compound	system	functional	remark	result
Langmuir–Hinshelwood step HI* + O* → OH* + I* on Si/Ti-terminated Ti5Si3(0001)	-	harmonic transition-state theory on rev-vdW-DF2	this method missed its lab check on barriers; the program warned about an electronic state; the barrier may be far too high, as the path may not begin at the reactant's lowest pose	log10 of the backward rate constant in site⁻¹ s⁻¹ at 300 °C and unit coverages -0.3
uncovered (110) face of tantalum	C atom (bonded to H and 2 C, and to 2 Ta of the surface; C-C 1.50 Å, C-surface Ta 2.37 to 2.45 Å) of intact adsorbed pyridine, coverage 0.81 per nm²	r2SCAN ΔSCF on r2SCAN+rVV10 geometries	its lab check passed, but had no case like this	C 1s BE (vs. E_F, one-point calibration to experiment) 284.14 eV
clean Si0.75Ge0.25(001)-2×1, strained to the lattice of Si (−1.0%)	reaction Te (adatom) + Si (top layer) → Te (top layer) + Si (adatom) (an adatom's exchange into the top layer), 2.36 nm² cell	transition-state theory on RPBE//r2SCAN+rVV10	not checked against measurements; a bare dimer is flat rather than buckled in some state; one random arrangement of the alloy; this method's largest rise lies between other states	log₁₀ of the first-order rate constant for crossing the barrier from an intermediate, in s⁻¹, at 400 °C -0.8; log₁₀ of the first-order rate constant for crossing the barrier from an intermediate, in s⁻¹, at 600 °C 2.4; log₁₀ of the first-order rate constant for crossing the barrier from an intermediate, in s⁻¹, at 800 °C 4.3; log₁₀ of the first-order rate constant for crossing the barrier from an intermediate, in s⁻¹, at 1000 °C 5.7
Nb2O5 with an amorphous structure	reaction Nb-O + HCl → Nb-Cl + H-O of one molecule with one Nb-O bond, at one 1.79 Å bond picked for a low transition state, with the attacked Nb bonded to 6 O, and the leaving O to 2 Nb at an angle of 144° to the bond	r2SCAN+rVV10	this method missed its lab check on reaction energies; a learned potential made the glass; other bonds change too; the search is unsure in glasses with a metal; the molecule falls apart with no barrier; the attacked bond doesn't fully break	energy change on reaction, starting from the free gas and the gas-free glass (negative when favoured) -0.76 eV
alpha-cristobalite SiO2 (101) surface bearing 4.9 F per square nanometre	ligand transfer F* + SiBr(CH3)3 → Br* + SiF(CH3)3, which hands Br to a top Si atom (originally bonded to 3 O and 1 F), 1.63 nm² cell	HSE06-D3(BJ)//r2SCAN+rVV10	not checked against measurements	initial-state adsorption energy E_ads (negative values indicate binding) -0.50 eV; overall reaction energy, separated reactants to separated products 0.15 eV; reaction energy from the separated reactants to the adsorbed products, before desorption -0.21 eV; desorption energy of the volatile product 0.36 eV
a free-standing (101) film of 6 cation layers cut from tetragonal (P42/nmc) Hf0.5Zr0.5O2	indexed on a 3.6 × 3.6 × 5.2 Å cell, Hf and Zr in alternate planes, bare, doped with 1 La for Hf and 1 F for O per 45 Å² cell, dopants in the middle layers	r2SCAN+rVV10	not checked against measurements; the doped film is only metastable	solution energy of La taking up hexagonal La2O3 and HF and giving off monoclinic HfO2 and H2O -0.869 eV per La; magnitude of the doping-induced change in the vacuum-level step 0.20 eV
interstitial Cu at the (11-22) twin boundary in WC-type TaN	one solute atom per 0.84 nm²	RPBE	not checked against measurements	change in Griffith work of interfacial separation per solute atom (Rice-Wang, negative if embrittling), solute at the energetically preferred site on either fracture surface 0.01 eV
reaction Ru(C6H6)(chd)* → Ru(cyclo[CH2CHCHCHCHCH])(C6H6)* + H* on Al-terminated RuAl(100) precovered with 6.2 CH3 per nm²	1.61 nm² cell, chd: 1,3-cyclohexadiene	harmonic transition-state theory on r2SCAN+rVV10//rev-vdW-DF2	the same calculation in rev-vdW-DF2 missed its lab check on clean surfaces' barriers; any barrier to entering the layer is left out; may be too fast, as any rise to the separated fragments isn't counted	log10 of the reactive sticking coefficient at 300 °C, neglecting site blocking by the layer -4.7
NiO (100) surface, no adsorbates	ligand transfer O* + SOCl2 → O-SOCl* + Cl*, which hands Cl to a top Ni atom (originally bonded to 5 O), 1.38 nm² cell	rev-vdW-DF2//r2SCAN+rVV10	not checked against measurements; a higher saddle may lie on the way; the saddle covers only a later part of the step; the saddle covers only part of the step; the saddle may be that of another motion	reverse reaction barrier 0.07 eV
gas-phase reaction Si(OCH3)4 + HCl → SiCl(OCH3)3 + CH3OH	-	PBE0-D3(BJ) on a saddle from the learned potential OrbMol-v2	not checked against measurements; DFT didn't confirm this saddle	saddle-point electronic energy on the singlet PES relative to the reactant asymptote 50.4 kJ mol⁻¹
gaseous Cr(C2H4)(CO)4	name: tetracarbonyl(ethylene)chromium	ωB97M-V//ωB97X-D3(BJ)	not checked against measurements	vertical ionization potential 7.61 eV; vertical electron affinity (VEA) 1.05 eV; adiabatic electron affinity 1.40 eV; vertical detachment energy of the anion 2.10 eV
Cd-site-doped CdTe (F-43m) with 4.5×10²⁰ Al atoms per cm³ (3.12% of that sublattice)	periodic array of neutral dopants, at the undoped r2SCAN+rVV10 lattice, no spin-orbit coupling	TASK on r2SCAN geometries	the same calculation in HSE06 missed its lab check	optical bandgap increase with E_F raised rigidly in the undoped host bands to give the same electron count 0.989 eV; optical mass for the same number of electrons added to the frozen bands of the undoped host 0.396 m_e; bare plasma energy for the same number of electrons in the rigid bands of the undoped host 1.25 eV
gaseous BH(OMe)	name: hydrido(methoxo)boron	binary-encounter-Bethe (BEB) theory on Hartree-Fock orbitals with an ωB97M-V threshold	this method missed its lab check	total electron ionization (EI) cross-section maximum 6.46 Å²
dissociative ionization of gaseous Sc(OAc)3 by electron impact to give Sc(OAc)2, rearranged OAc⁺ and 2 outgoing electrons	-	B2GP-PLYP-D3(BJ)//ωB97X-D3(BJ)	not checked against measurements	thermochemical threshold at 0 K 13.51 eV
uncovered (111) face of nickel	surface Ni atom (bonded to 9 Ni, and to O of the adsorbate; 0.1 Å above the adsorbate-free surface's top heavy atom; one of 2 alike) beside the adsorbed product of the step MoO2Cl2 → MoO2Cl* + Cl*, coverage 1.20 per nm²	r2SCAN ΔSCF on r2SCAN+rVV10 geometries	its lab check passed, but had no case like this; its calibration, in a metal, may not carry over; the product may have lower forms; about the mean of a spin-split line	Ni 2p3/2 BE (vs. E_F, one-point calibration to experiment) 852.10 eV
gaseous GeH2I	name: iodogermyl radical	binary-encounter-Bethe (BEB) theory on G0W0 levels//ωB97X-D3(BJ)	this method missed its lab check	total electron ionization (EI) cross-section maximum 10.5 Å²
single Ca atom on freestanding 1T-HfS2 monolayer with one S vacancy in the top S layer	-	rev-vdW-DF2 on r2SCAN+rVV10 geometries	not checked against measurements; assumes that the spin changes freely	through-sheet diffusion barrier from above, starting at the landing site 2.78 eV; permeation barrier through the sheet from the lower side, relative to the adsorption site where the atom lands 2.63 eV
non-crystalline In-Ga oxide of metal composition In:Ga = 1:2	Ga atom (bonded to 4 O; to 5 O without the defect; 2.68 Å from the defect) at an O vacancy holding one H (charge -1; as H on metal; the missing O was bonded to 2 In and 1 Ga; nearest metals In at 1.9 Å, In at 1.9 Å, Ga at 1.9 Å, In at 3.3 Å and Ga at 3.5 Å)	HSE06 on r2SCAN geometries	such values missed their lab check; a learned potential made the glass; metals trap two of the electrons, and in HSE06 such forms are almost never as stable as charge +1	⁷¹Ga quadrupole coupling C_Q (eQV_zz/h) 30.2 MHz
gas-phase ligand exchange Rh(C2H4)2(acac) + GeH4 → RhH(C2H4)2 + GeH3OC(CH3)(CHC(CH3)(O))	acac: acetylacetonate	PBE0-D3(BJ)//ωB97X-D3(BJ)	not checked against measurements; a far lower saddle may exist	enthalpy of the singlet transition state for step 2 of 2 relative to the separated reactants at 298 K 131.1 kJ mol⁻¹
the reaction Al(CH3CH(CH2)CH3)2(Me-amd)* → Al(CH3CH(CH2)CH3)2* + Me-amd* on Al/Cu-terminated θ-CuAl2(101)	Me-amd: N,N'-dimethylacetamidinate	rev-vdW-DF2	this method puts whole depositions too far uphill	surface reaction energy ΔE, each adsorbate in its own cell 0.04 eV
an O vacancy with added H near the interface of HfO2 on Si(001)	2.7 Å into the amorphous HfO2 from interface 1, the upper (001) face of Si against HfO2	hybrid DFT (HSE06)	one site in one model; the passivant doesn't stay bonded at the defect; a nearby site is lower; a lower state of another sort isn't counted; includes a wider rearrangement of the stack; its depth differs with its charge; this method missed its lab check	ε(+3/+1) − E_VBM, Si 0.45 eV
H2O adsorbed on Ru/Si-terminated CsCl-type RuSi(110) precovered with 14.4 Si per nm²	0.97 nm² cell	rev-vdW-DF2	-	net QTAIM charge on the adsorbate -0.04 e; adsorption-induced work function change -0.17 eV; upper end of the adsorbate's harmonic vibrational spectrum 3734 cm⁻¹
a regular Si-O bond near the interface of HfO2/nitrided SiO2 on Si(001)	1.4 Å into the amorphous SiO2 from interface 2, the first interface of SiO2 with HfO2, total charge 0, reaction: Si-O + H2O → Si-OH + H-O	hybrid DFT (HSE06)	one path at one site in one model; not checked against measurements	energy of the transition state with respect to the neutral site plus free H2O 1.00 eV; final-state energy relative to the isolated neutral site and gas-phase H2O 0.59 eV
rutile germania	Mo substituting for Ge, net spin 0 μB at charge +2 and 1 μB at charge +1	DD-r2SCAN + one-dimensional multiphonon theory with HSE06 coupling	other routes probably dominate; such values missed their lab check badly, and real capture can be far faster	σ_p(T = 300 K) for direct multiphonon capture of a hole at a defect of charge +1 7.4e-22 cm²
N_O + H near the interface of amorphous Al2O3 on amorphous In3GaZn2O8	0.1 Å into the amorphous In3GaZn2O8 from interface 1	TASK	one site in one model; a metastable level in HSE06; the glass itself may hold the carrier; includes a wider rearrangement of the stack; the same calculation in HSE06 missed its lab check	(+2/+1) charge transition level above the a-In3GaZn2O8 VBM 1.46 eV
parallel bilayer of WSi2N4 in AbBcBbA AbBcBbA stacking	at -4% biaxial strain, sites lettered from the bottom, anions in capitals	optB86b-vdW	not checked against measurements	energy vs. the AbBcBbA BcCaCcB stacking 45.72 meV per unit cell; distance from the top atomic plane of the lower layer to the bottom atomic plane of the upper layer 3.377 Å
Zr(CH3C(CH2)CH3)CpCl2 adsorbed on Al-terminated D023-ZrAl3(110)	-	rev-vdW-DF2	this method missed its lab check; a bond is so stretched that an adsorbate may be little more than its pieces; some starts fell apart, so it may be short-lived	energy of formation from Zr(s), CH4(g), HCl(g) and H2(g) 3.36 eV
interstitial H near the interface of Hf0.5Zr0.5O2/SiO2 on Si(001)	0.7 Å into the amorphous SiO2 from interface 2, the first interface of SiO2 with Hf0.5Zr0.5O2, bonded to 1 O at charge +1, bonded to 1 Si at charge -1, Fermi level at the VBM of Si, against H2 molecules	DFT (r2SCAN)	one site in one model; not checked against measurements	formation energy for a defect charge of +1 -0.12 eV
SiO2 on Si(110)	O atom (bonded to 1 B at 1.35 Å and 1 Si at 1.60 Å with an angle of 151°; bonded to the added B; 4.2 Å into the amorphous SiO2 from the interface) at a Si dangling bond (backed by three O) with B in place of the Si (charge 0; 4.1 Å into the amorphous SiO2 from the interface) in a stack	hybrid DFT (HSE06)	one small model of the interface	IAO partial charge on O in the ground state -0.71 e
O vacancy close to the Ge(110)/GeO2 interface	0.3 Å into the amorphous GeO2 from interface 1, at a site bonded to 2 Ge	hybrid DFT (HSE06)	one site in one model; the carrier is trapped on other atoms nearby; this method missed its lab check	isotropic Ge-73 hyperfine coupling constant of the atom with the largest spin density, charge state -1 -300.1 MHz
gas-phase dissociation WO2(OtBu)2 → WO2(OtBu) + OtBu	-	B2GP-PLYP-D3(BJ)//ωB97X-D3(BJ)	not checked against measurements	bond dissociation energy at 0 K 5.02 eV
cyclo[CH(SiI)CHCHCHCH]* → cyclo[CH(Si)CHCHCHCH]* + I* on Co/Si-terminated CoSi2(110)	-	rev-vdW-DF2	not checked against measurements	surface reaction energy ΔE, each adsorbate in its own cell -0.22 eV